Simulation summary

[PBE+D3] α-SnO, 2D form, 1 layer: electron affinity (EA) = 2.4 eV; vs measured: SnO (P4/nmm): electron affinity 3.8 eV (printed film about 4 nm thick, UPS)